Computed values

| compound | symmetry | system | theory | E_vac − EF [eV] |
|---|---|---|---|---|
| Y6Al2BC | Fm-3m | (311) slab | r2SCAN | 3.21 |
| Nb2PdTe6 | C2/m | (001) slab | r2SCAN | 5.04 |
| Y2InZrN2 | P63/mmc | (10-12) slab | PBEsol | 3.04 |
| ScCuGa4 | I4/mmm | (116) slab | PBEsol | 4.30 |